Formula, Symmetry, System, Functional, Remark, Result, experiment
tetragonal Ba₂TaRuO₆, "P4/mmm, tetragonal", "neutral interstitial H (Hᵢ), 30 atoms per supercell", GGA-PBEsol, -, density of electronic states g(E) within roughly 0.4 eV on either side of the Fermi level 0.196 states/eV per atom; spin polarization near EF -24.08 %; total spin magnetic moment of the cell 1.956 μ_B; highest spin moment of any atom 0.610 μ_B, -
Mg3Zr4, P63/m, "(0001) surface, 5.0 Å film", HSE03, -, calculated bandgap 0.00 eV, -
BaZnSn, P63/mmc, "(11-20) surface, 4.6 Å film", GAM, doubtful: it includes the strain energy of another functional's geometry, surface energy 0.47 J m-2, -
triclinic RbBr₄, "P1, triclinic", "Ba on the Rb site (Ba_Rb) (9-fold site), site fraction 1/6", GGA-PBEsol, -, substitution energy -2.09 eV, -
tetragonal ScZrRuAg, "P4mm, tetragonal", -, r2SCAN+D3(BJ), -, atomic volume 18.2 A^3/atom, -
tetragonal K₂NaSbO₄, "I4̄, tetragonal", "(100)-oriented surface, thickness t = 9.2 Å", r²SCAN, -, E_vac − E_VBM 6.33 eV, -
R-Nb₂O₅, "C2/m, monoclinic", "(010)-oriented surface, thickness t = 5.7 Å", GGA-PBEsol, -, E_vac − E_VBM 6.33 eV, Nb2O5 (phase not stated): ionisation energy 7.79 eV
monoclinic PdNb₂S₆, "C2/m, monoclinic", -, r²SCAN, doubtful: it includes the strain energy of another functional's geometry, heat of formation -0.98 eV atom⁻¹, -
rhombohedral Nb₂V₃Al, "R3̄m, rhombohedral", "W on the vanadium site (W_V), site fraction 1/12", DFT-LDA, -, density of electronic states g(E) within roughly 0.4 eV on either side of the Fermi level 1.055 states/eV per atom, -
rhombohedral PdAuIn, "R3̄m, rhombohedral", "(112̄0)-oriented surface, thickness t = 6.6 Å", HSE, -, density of electronic states g(E) within roughly 0.2 eV on either side of the Fermi level 0.252 states/eV per atom, -
monoclinic CoNi₄O₈, "C2/m, monoclinic", -, r²SCAN, -, a-axis lattice constant 9.738 Å; b-axis length 5.607 Å; lattice constant c 5.698 Å, -
tetragonal TiNi₂Cu, "P4/mmm, tetragonal", "neutral Ni on the Cu site (Ni_Cu), relative to the pure elements, supercell of 32 atoms", GGA-PBEsol, -, formation energy -0.11 eV, -